Simulation summary

HSE run on CoGa2Al6 (001) surface (Immm), 12.5 Å film finished: density of electronic states g(E) within roughly 0.2 eV on either side of the Fermi level = 0.287 states/eV per atom
r²SCAN run on In2AlGa3As4Sb2 (P1) finished: E_form = -0.4 eV/atom
r2SCAN+SOC run on HfTaB4 (P6/mmm) finished: density of electronic states g(E) within roughly 0.4 eV on either side of the Fermi level = 0.223 states/eV per atom
GAM run on Nb2MoTe6 (C2/m), sheet, 2 layers finished: computed band gap = 0.0 eV